Computed values

| formula | symmetry | case | theory | remark | result |
|---|---|---|---|---|---|
| AlN | - | Pt_Al center, most favourable atomic arrangement for each defect charge | HSE06 | not checked against measurements | E_f(strained) − E_f(unstrained) for q = +1 at E_F = E_VBM, hydrostatic ΔV/V_0 = -1.5% 109 meV; E_f(strained) − E_f(unstrained) for q = +1 at E_F = E_VBM, hydrostatic ΔV/V_0 = +1.5% -106 meV; change in defect formation energy at -2% biaxial strain in the (001) plane for charge state +1, with the Fermi level at the VBM 257 meV; change in defect formation energy at +2% biaxial strain in the (001) plane for charge state +1, with the Fermi level at the VBM -268 meV; change in defect formation energy at -1% strain under uniaxial stress along [100] for charge state +1, most favorable orientation, Fermi level at the VBM 41 meV; change in defect formation energy at +1% strain under uniaxial stress along [100] for charge state +1, most favorable orientation, Fermi level at the VBM -47 meV |
| α-quartz SiO₂ | P3₂21, No. 154 | F_O–C_Si pair, most favourable atomic arrangement for each defect charge | HSE06 | not checked against measurements | E_f(strained) − E_f(unstrained) for q = +1 at E_F = E_VBM, hydrostatic ΔV/V_0 = -1.5% -62 meV; E_f(strained) − E_f(unstrained) for q = +1 at E_F = E_VBM, hydrostatic ΔV/V_0 = +1.5% 68 meV; change in defect formation energy at -2% biaxial strain in the (001) plane for charge state +1, with the Fermi level at the VBM -177 meV; change in defect formation energy at +2% biaxial strain in the (001) plane for charge state +1, with the Fermi level at the VBM 198 meV; change in defect formation energy at -1% strain under uniaxial stress along [100] for charge state +1, most favorable orientation, Fermi level at the VBM -85 meV; change in defect formation energy at +1% strain under uniaxial stress along [100] for charge state +1, most favorable orientation, Fermi level at the VBM 22 meV |
| BN | F-43m | C on B's site, in its lowest form at each charge | HSE06 | not checked against measurements | E_f(strained) − E_f(unstrained) for q = -1 at E_F = E_VBM, hydrostatic ΔV/V_0 = -1.5% 130 meV; E_f(strained) − E_f(unstrained) for q = -1 at E_F = E_VBM, hydrostatic ΔV/V_0 = +1.5% -133 meV; change in defect formation energy at -2% biaxial strain in the (001) plane, most favorable orientation, charge state -1, Fermi level at the VBM 32 meV; change in defect formation energy at +2% biaxial strain in the (001) plane, most favorable orientation, charge state -1, Fermi level at the VBM -530 meV; change in defect formation energy at -1% strain under uniaxial stress along [110] for charge state -1, most favorable orientation, Fermi level at the VBM -87 meV; change in defect formation energy at +1% strain under uniaxial stress along [110] for charge state -1, most favorable orientation, Fermi level at the VBM -181 meV |
| InGaZnO4 | P2/m | vanadium (V, which isn't a vacancy) on Ga's site, with its cations ordered, in its lowest form at each charge | HSE06 | the supercell may bias an open shell's anisotropy; not checked against measurements | E_f(strained) − E_f(unstrained) for q = +1 at E_F = E_VBM, hydrostatic ΔV/V_0 = -1.5% 43 meV; E_f(strained) − E_f(unstrained) for q = +1 at E_F = E_VBM, hydrostatic ΔV/V_0 = +1.5% -40 meV; change in defect formation energy at -2% biaxial strain in the (001) plane for charge state +1, with the Fermi level at the VBM -141 meV; change in defect formation energy at +2% biaxial strain in the (001) plane for charge state +1, with the Fermi level at the VBM 146 meV; strain-induced shift in formation energy for charge state q = +1 with E_F at the valence band maximum, uniaxial stress along [100], ε = -1% -14 meV; strain-induced shift in formation energy for charge state q = +1 with E_F at the valence band maximum, uniaxial stress along [100], ε = +1% 12 meV |
| ordered Hf₀.₅Zr₀.₅O₂ | Pc, No. 7 | C_O–Al_Zr pair, alloy with ordered site occupancies, energetically preferred defect structure taken separately for each charge | HSE06 | the pair may not be bound; not checked against measurements | E_f(strained) − E_f(unstrained) for q = -3 at E_F = E_VBM, hydrostatic ΔV/V_0 = -1.5% 155 meV; E_f(strained) − E_f(unstrained) for q = -3 at E_F = E_VBM, hydrostatic ΔV/V_0 = +1.5% -147 meV; change in defect formation energy at -2% biaxial strain in the (001) plane for charge state -3, with the Fermi level at the VBM 83 meV; change in defect formation energy at +2% biaxial strain in the (001) plane for charge state -3, with the Fermi level at the VBM -176 meV; strain-induced shift in formation energy for charge state q = -3 with E_F at the valence band maximum, uniaxial stress along [100], ε = -1% -48 meV; strain-induced shift in formation energy for charge state q = -3 with E_F at the valence band maximum, uniaxial stress along [100], ε = +1% 34 meV |
| monoclinic HfO₂ | P2₁/c, No. 14 | V_O–N_O pair, most favourable atomic arrangement for each defect charge | HSE06 | the supercell may bias an open shell's anisotropy; not checked against measurements | formation energy change ΔE_form of the defect in charge state 0 for a -1.5% hydrostatic change in cell volume 3 meV; formation energy change ΔE_form of the defect in charge state 0 for a +1.5% hydrostatic change in cell volume 5 meV; E_form(ε_biax = -2%) − E_form(ε_biax = 0), (001) plane, q = 0 -28 meV; E_form(ε_biax = +2%) − E_form(ε_biax = 0), (001) plane, q = 0 -9 meV; ΔE_f (q = 0) at -1% strain under uniaxial stress along [100] 6 meV; ΔE_f (q = 0) at +1% strain under uniaxial stress along [100] -7 meV |
| alpha-Al₂O₃ | - | Hᵢ–V_O pair, most favourable atomic arrangement for each defect charge | HSE06 | not checked against measurements | E_f(strained) − E_f(unstrained) for q = -3 at E_F = E_VBM, hydrostatic ΔV/V_0 = -1.5% 379 meV; E_f(strained) − E_f(unstrained) for q = -3 at E_F = E_VBM, hydrostatic ΔV/V_0 = +1.5% -393 meV; change in defect formation energy at +2% biaxial strain in the (001) plane for charge state -3, with the Fermi level at the VBM -1419 meV; change in defect formation energy at -1% strain under uniaxial stress along [100] for charge state -3, most favorable orientation, Fermi level at the VBM -50 meV; change in defect formation energy at +1% strain under uniaxial stress along [100] for charge state -3, most favorable orientation, Fermi level at the VBM -394 meV |
| GaN | - | V_N–B_Ga pair, most favourable atomic arrangement for each defect charge | HSE06 | not checked against measurements | E_f(strained) − E_f(unstrained) for q = +1 at E_F = E_VBM, hydrostatic ΔV/V_0 = -1.5% -230 meV; E_f(strained) − E_f(unstrained) for q = +1 at E_F = E_VBM, hydrostatic ΔV/V_0 = +1.5% 210 meV; change in defect formation energy at -2% biaxial strain in the (001) plane for charge state +1, with the Fermi level at the VBM -840 meV; change in defect formation energy at +2% biaxial strain in the (001) plane for charge state +1, with the Fermi level at the VBM 841 meV; change in defect formation energy at -1% strain under uniaxial stress along [100] for charge state +1, most favorable orientation, Fermi level at the VBM -99 meV; change in defect formation energy at +1% strain under uniaxial stress along [100] for charge state +1, most favorable orientation, Fermi level at the VBM 164 meV |
| Ge | - | Oᵢ–V_Ge pair, most favourable atomic arrangement for each defect charge | HSE06 | - | E_f(strained) − E_f(unstrained) for q = -2 at E_F = E_VBM, hydrostatic ΔV/V_0 = -1.5% -64 meV; E_f(strained) − E_f(unstrained) for q = -2 at E_F = E_VBM, hydrostatic ΔV/V_0 = +1.5% 50 meV; change in defect formation energy at -2% biaxial strain in the (001) plane, most favorable orientation, charge state -2, Fermi level at the VBM -564 meV; change in defect formation energy at +2% biaxial strain in the (001) plane, most favorable orientation, charge state -2, Fermi level at the VBM -411 meV; change in defect formation energy at -1% strain under uniaxial stress along [110] for charge state -2, most favorable orientation, Fermi level at the VBM -292 meV; change in defect formation energy at +1% strain under uniaxial stress along [110] for charge state -2, most favorable orientation, Fermi level at the VBM -95 meV |
| 3C-SiC | F4̄3m, No. 216 | V_C–V_C pair, most favourable atomic arrangement for each defect charge | HSE06 | not checked against measurements | E_f(strained) − E_f(unstrained) for q = +1 at E_F = E_VBM, hydrostatic ΔV/V_0 = -1.5% -79 meV; E_f(strained) − E_f(unstrained) for q = +1 at E_F = E_VBM, hydrostatic ΔV/V_0 = +1.5% 58 meV; change in defect formation energy at -2% biaxial strain in the (001) plane, most favorable orientation, charge state +1, Fermi level at the VBM -193 meV; change in defect formation energy at +2% biaxial strain in the (001) plane, most favorable orientation, charge state +1, Fermi level at the VBM 146 meV; change in defect formation energy at -1% strain under uniaxial stress along [110] for charge state +1, most favorable orientation, Fermi level at the VBM -131 meV; change in defect formation energy at +1% strain under uniaxial stress along [110] for charge state +1, most favorable orientation, Fermi level at the VBM -64 meV |
| beta-Ga₂O₃ | - | Hg_Ga center, most favourable atomic arrangement for each defect charge | HSE06 | the supercell may bias an open shell's anisotropy; not checked against measurements | E_f(strained) − E_f(unstrained) for q = +1 at E_F = E_VBM, hydrostatic ΔV/V_0 = -1.5% 162 meV; E_f(strained) − E_f(unstrained) for q = +1 at E_F = E_VBM, hydrostatic ΔV/V_0 = +1.5% -160 meV; change in defect formation energy at -2% biaxial strain in the (001) plane for charge state +1, with the Fermi level at the VBM 290 meV; change in defect formation energy at +2% biaxial strain in the (001) plane for charge state +1, with the Fermi level at the VBM -217 meV; strain-induced shift in formation energy for charge state q = +1 with E_F at the valence band maximum, uniaxial stress along [100], ε = -1% 18 meV; strain-induced shift in formation energy for charge state q = +1 with E_F at the valence band maximum, uniaxial stress along [100], ε = +1% -17 meV |
| Si | - | As_Si–As_Si pair, most favourable atomic arrangement for each defect charge | HSE06 | the pair may not be bound | E_f(strained) − E_f(unstrained) for q = +2 at E_F = E_VBM, hydrostatic ΔV/V_0 = -1.5% 53 meV; E_f(strained) − E_f(unstrained) for q = +2 at E_F = E_VBM, hydrostatic ΔV/V_0 = +1.5% -52 meV; change in defect formation energy at -2% biaxial strain in the (001) plane, most favorable orientation, charge state +2, Fermi level at the VBM 274 meV; change in defect formation energy at +2% biaxial strain in the (001) plane, most favorable orientation, charge state +2, Fermi level at the VBM 244 meV; change in defect formation energy at -1% strain under uniaxial stress along [110] for charge state +2, most favorable orientation, Fermi level at the VBM 167 meV; change in defect formation energy at +1% strain under uniaxial stress along [110] for charge state +2, most favorable orientation, Fermi level at the VBM 57 meV |
| monoclinic ZrO₂ | P2₁/c, No. 14 | Ir_Zr center, most favourable atomic arrangement for each defect charge | HSE06 | not checked against measurements | E_f(strained) − E_f(unstrained) for q = -1 at E_F = E_VBM, hydrostatic ΔV/V_0 = -1.5% 10 meV; E_f(strained) − E_f(unstrained) for q = -1 at E_F = E_VBM, hydrostatic ΔV/V_0 = +1.5% 15 meV; change in defect formation energy at -2% biaxial strain in the (001) plane for charge state -1, with the Fermi level at the VBM -18 meV; change in defect formation energy at +2% biaxial strain in the (001) plane for charge state -1, with the Fermi level at the VBM 49 meV; strain-induced shift in formation energy for charge state q = -1 with E_F at the valence band maximum, uniaxial stress along [100], ε = -1% 44 meV; strain-induced shift in formation energy for charge state q = -1 with E_F at the valence band maximum, uniaxial stress along [100], ε = +1% -42 meV |
| L12 Al₃Sc | - | Li_Al center | PBEsol | not checked against measurements | ΔE_f at a hydrostatic volume change ΔV/V_0 = -1.5% 12 meV; ΔE_f at a hydrostatic volume change ΔV/V_0 = +1.5% -14 meV; E_f(ε) − E_f(0) for biaxial strain ε = -2% in the (001) plane, most favorable orientation 5 meV; E_f(ε) − E_f(0) for biaxial strain ε = +2% in the (001) plane, most favorable orientation -38 meV; formation enthalpy change with uniaxial loading along [100] to -1% strain, for the preferred defect orientation 3 meV; formation enthalpy change with uniaxial loading along [100] to +1% strain, for the preferred defect orientation -11 meV |
| anatase (TiO₂) | - | N_O–Al_Ti pair, most favourable atomic arrangement for each defect charge | HSE06 | the pair may not be bound; not checked against measurements | E_f(strained) − E_f(unstrained) for q = -2 at E_F = E_VBM, hydrostatic ΔV/V_0 = -1.5% -14 meV; change in defect formation energy at -2% biaxial strain in the (001) plane for charge state -2, with the Fermi level at the VBM 258 meV; change in defect formation energy at -1% strain under uniaxial stress along [100] for charge state -2, most favorable orientation, Fermi level at the VBM 37 meV |
| β-Si₃N₄ | - | Oᵢ–C_Si pair, most favourable atomic arrangement for each defect charge | HSE06 | not checked against measurements | E_f(strained) − E_f(unstrained) for q = -2 at E_F = E_VBM, hydrostatic ΔV/V_0 = -1.5% 68 meV; E_f(strained) − E_f(unstrained) for q = -2 at E_F = E_VBM, hydrostatic ΔV/V_0 = +1.5% -87 meV; change in defect formation energy at -2% biaxial strain in the (001) plane for charge state -2, with the Fermi level at the VBM 179 meV; change in defect formation energy at +2% biaxial strain in the (001) plane for charge state -2, with the Fermi level at the VBM -320 meV; change in defect formation energy at -1% strain under uniaxial stress along [100] for charge state -2, most favorable orientation, Fermi level at the VBM -2 meV; change in defect formation energy at +1% strain under uniaxial stress along [100] for charge state -2, most favorable orientation, Fermi level at the VBM -102 meV |
| α-MoSi2 | I4/mmm | Cu on Mo's site | PBEsol | not checked against measurements | ΔE_f at a hydrostatic volume change ΔV/V_0 = -1.5% 5 meV; ΔE_f at a hydrostatic volume change ΔV/V_0 = +1.5% -12 meV; strain-induced change in formation energy, (001) biaxial strain of -2% 46 meV; strain-induced change in formation energy, (001) biaxial strain of +2% -146 meV; change in defect formation energy at -1% strain under uniaxial stress along [100] 8 meV; change in defect formation energy at +1% strain under uniaxial stress along [100] -28 meV |
| C54-TiSi₂ | - | Ga_Si center | PBEsol | not checked against measurements | ΔE_f at a hydrostatic volume change ΔV/V_0 = -1.5% 48 meV; ΔE_f at a hydrostatic volume change ΔV/V_0 = +1.5% -47 meV; strain-induced change in formation energy, (001) biaxial strain of -2% 99 meV; strain-induced change in formation energy, (001) biaxial strain of +2% -90 meV; change in defect formation energy at -1% strain under uniaxial stress along [100] 22 meV; change in defect formation energy at +1% strain under uniaxial stress along [100] -22 meV |
| zinc blende ZnS | - | Ge_Zn center, most favourable atomic arrangement for each defect charge | HSE06 | not checked against measurements | E_f(strained) − E_f(unstrained) for q = +2 at E_F = E_VBM, hydrostatic ΔV/V_0 = -1.5% 75 meV; E_f(strained) − E_f(unstrained) for q = +2 at E_F = E_VBM, hydrostatic ΔV/V_0 = +1.5% -74 meV; change in defect formation energy at -2% biaxial strain in the (001) plane for charge state +2, with the Fermi level at the VBM 192 meV; change in defect formation energy at +2% biaxial strain in the (001) plane for charge state +2, with the Fermi level at the VBM 104 meV; strain-induced shift in formation energy for charge state q = +2 with E_F at the valence band maximum, uniaxial stress along [110], ε = -1% 104 meV; strain-induced shift in formation energy for charge state q = +2 with E_F at the valence band maximum, uniaxial stress along [110], ε = +1% 30 meV |
| CsCl-type RuAl | - | Li_Al center | PBEsol | not checked against measurements | ΔE_f at a hydrostatic volume change ΔV/V_0 = -1.5% -37 meV; ΔE_f at a hydrostatic volume change ΔV/V_0 = +1.5% 30 meV; strain-induced change in formation energy, (001) biaxial strain of -2% -81 meV; strain-induced change in formation energy, (001) biaxial strain of +2% 10 meV; change in defect formation energy at -1% strain under uniaxial stress along [100] -11 meV; change in defect formation energy at +1% strain under uniaxial stress along [100] 5 meV |
| ZnO | - | V_Zn center, most favourable atomic arrangement for each defect charge | HSE06 | not checked against measurements | formation energy change ΔE_form of the defect in charge state 0 for a -1.5% hydrostatic change in cell volume 54 meV; formation energy change ΔE_form of the defect in charge state 0 for a +1.5% hydrostatic change in cell volume -74 meV; E_form(ε_biax = -2%) − E_form(ε_biax = 0), (001) plane, q = 0 28 meV; E_form(ε_biax = +2%) − E_form(ε_biax = 0), (001) plane, q = 0 -134 meV; ΔE_form (-1% strain, uniaxial stress ∥ [100], q = 0, most stable orientation) 6 meV; ΔE_form (+1% strain, uniaxial stress ∥ [100], q = 0, most stable orientation) -20 meV |
| MgO | - | Ge_Mg center, most favourable atomic arrangement for each defect charge | HSE06 | not checked against measurements | E_f(strained) − E_f(unstrained) for q = +2 at E_F = E_VBM, hydrostatic ΔV/V_0 = -1.5% 20 meV; E_f(strained) − E_f(unstrained) for q = +2 at E_F = E_VBM, hydrostatic ΔV/V_0 = +1.5% -20 meV; change in defect formation energy at -2% biaxial strain in the (001) plane for charge state +2, with the Fermi level at the VBM 122 meV; change in defect formation energy at +2% biaxial strain in the (001) plane for charge state +2, with the Fermi level at the VBM 2 meV; strain-induced shift in formation energy for charge state q = +2 with E_F at the valence band maximum, uniaxial stress along [110], ε = -1% 73 meV; strain-induced shift in formation energy for charge state q = +2 with E_F at the valence band maximum, uniaxial stress along [110], ε = +1% 81 meV |
| TiN | - | Y_Ti center | PBEsol | not checked against measurements | ΔE_f at a hydrostatic volume change ΔV/V_0 = -1.5% 260 meV; ΔE_f at a hydrostatic volume change ΔV/V_0 = +1.5% -253 meV; strain-induced change in formation energy, (001) biaxial strain of -2% 588 meV; strain-induced change in formation energy, (001) biaxial strain of +2% -511 meV; change in defect formation energy at -1% strain under uniaxial stress along [100] 119 meV; change in defect formation energy at +1% strain under uniaxial stress along [100] -109 meV |
| C | Fd3̄m, No. 227 | V_C–Al_C pair, most favourable atomic arrangement for each defect charge | HSE06 | - | E_f(strained) − E_f(unstrained) for q = -2 at E_F = E_VBM, hydrostatic ΔV/V_0 = -1.5% 218 meV; E_f(strained) − E_f(unstrained) for q = -2 at E_F = E_VBM, hydrostatic ΔV/V_0 = +1.5% -222 meV; change in defect formation energy at -2% biaxial strain in the (001) plane, most favorable orientation, charge state -2, Fermi level at the VBM 87 meV; change in defect formation energy at +2% biaxial strain in the (001) plane, most favorable orientation, charge state -2, Fermi level at the VBM -1130 meV; change in defect formation energy at -1% strain under uniaxial stress along [110] for charge state -2, most favorable orientation, Fermi level at the VBM -117 meV; change in defect formation energy at +1% strain under uniaxial stress along [110] for charge state -2, most favorable orientation, Fermi level at the VBM -429 meV |